Calculations on BeH<sub>2</sub> [I-43m, No. 217] with r2SCAN yield a calculated VBM–CBM gap of 5.80 eV.

With r2SCAN, we obtain for Na<sub>3</sub>PbF<sub>6</sub> [P2<sub>1</sub>/c, No. 14] a formation enthalpy of -2.64 eV atom⁻¹.

Calculations on NaTl<sub>2</sub>FeO<sub>6</sub> [P2<sub>1</sub>/c, No. 14] with r2SCAN+U yield a mass per unit volume of 8.12 g/cm³ and an energy relative to competing phases of 103 meV atom⁻¹.

Calculations on UB2N4 [C222] with r2SCAN yield a mass per unit volume of 8.50 g/cm³ and an E<sub>coh</sub> of 6.24 eV atom⁻¹.

Calculations on NaCu<sub>4</sub>S<sub>4</sub> [P-3m1, No. 164] with r2SCAN+rVV10 (remark: the magnetic order is undecided) yield a magnetization M of 0.00 μB per atom.

With r2SCAN, we obtain for CsK<sub>2</sub>Ag<sub>3</sub>P<sub>2</sub> [R-3m, No. 166] a calculated VBM–CBM gap of 1.36 eV.

With r2SCAN+U, we obtain for NaUOsO<sub>6</sub> [Pc, No. 7] a magnetization M of 0.00 μB per atom.

With r2SCAN, we obtain for KCoMn2S4 [P2/c] a volume per atom of 25.6 A^3/atom.

Calculations on ordered Mg<sub>0.25</sub>Zn<sub>0.75</sub>O [Cm, No. 8] with r2SCAN yield a mass per unit volume of 5.00 g/cm³, an energy relative to competing phases of 25 meV atom⁻¹ and an E<sub>coh</sub> of 4.13 eV atom⁻¹.

With r2SCAN+rVV10, we obtain for RhOF<sub>3</sub> [P4<sub>2</sub>/mnm, No. 136] a calculated smallest direct band-gap energy E<sub>g</sub>,dir of 0.21 eV.

With r2SCAN, we obtain for K<sub>2</sub>FeCuSb<sub>2</sub> [P-4m2, No. 115] a modulus of rigidity (G) of 16 GPa and an E of 41 GPa.

Calculations on ordered InI<sub>0.5</sub>Br<sub>0.5</sub> [Amm2, No. 38] with r2SCAN+rVV10 yield a formation enthalpy of -0.62 eV atom⁻¹.